| compound | symmetry | functional | result |
|---|---|---|---|
| GaRhTh | P-62m, #189 | r²SCAN | bulk modulus 127 GPa |
| BaV3O8 | P21/m | r2SCAN+U+rVV10 | cell volume per atom 13.2 Å^3/atom |